compound; space group; functional; cell volume per atom [Å³/atom]
KSr2Ti2OsO9; P21/m; r²SCAN+U; 12.0
Nd2Cu2O5; Pbam; r²SCAN+U; 12.0
DyAl2PBr6; P3; r²SCAN+rVV10; 28.2
Y2Cu3As4; I4/mmm; r²SCAN+rVV10; 17.7